| Crystal | Symmetry | Functional | a-axis lattice constant [angstrom] | c [angstrom] | D_calc [g cm⁻³] | Mean NN distance [angstrom] | Minimum distance from In to its nearest neighbors [angstrom] | Longest In bond length in the first coordination shell [angstrom] |
|---|---|---|---|---|---|---|---|---|
| trigonal InGa5SbAs5 | No. 156 | r²SCAN | 4.116 | 20.19 | 5.379 | 2.474 | 2.580 | 2.816 |